Ge migration by the interstitial mechanism in TaB2 in P6/mmm was studied in r²SCAN, where its m_Ge at the TS equals 0 μ_B, its relaxation volume ΔV_rel at the transition state equals 29.6 Å^3, its shortest Ge-B interatomic distance at the saddle point equals 2.11 Å and its shortest Ge-Ta interatomic distance at the saddle point equals 2.55 Å.